First-principles data

Crystal	Space group	System	Method	V/N [Å^3/atom]
K2HN	R3m, No. 160	-	PBE	22
NiCoTe2	P-3m1, No. 164	under uniaxial strain of -2% in the [0001] direction	PBEsol	18